## C14H10Cl4FeO2S7 in P-1, at 4 GPa
rVV10 results
remark: doubtful: the cell isn't fully relaxed
largest single-site spin moment (m_max): 3.644 μB

## C12H16CdN2O8 in C2/m, at 4.5 GPa
HSE06+D3(BJ) results
m_e*: 1.56 m_0